First-principles data

| crystal | system | functional | remark | result |
|---|---|---|---|---|
| breakdown of Mo(CO)6* into Mo(CO)5* and CO* on an Mo(110) surface carrying a preadsorbed O layer of 4.6 atoms per nm² | 1.75 nm² cell | optB88-vdW//rev-vdW-DF2 | the same calculation in rev-vdW-DF2 missed its lab check on clean surfaces' barriers | activation barrier from the adsorbed reactant 0.33 eV; energy of the transition state relative to the gas-phase reactant -3.60 eV; energy of the transition state less that on the clean surface, both relative to the gas 0.77 eV |
| BH* dissociation to B* and H* on the Ru(0001) surface | - | rev-vdW-DF2 | this method missed its lab check | activation barrier from the adsorbed reactant 0.29 eV |